Calculated properties

We ran GGA-PBEsol on the (001) facet of orthorhombic Pd2Ga in Pnma, no. 62 (11.7 Å film) and found that its density of states within about 0.2 eV of the Fermi energy is 0.409 states/eV per atom.

We ran GGA-PBE on the (10-10) surface of PtAu in R-3m (5.8 Å film) and found that its density of states within about 0.2 eV of the Fermi energy is 1.036 states/eV per atom.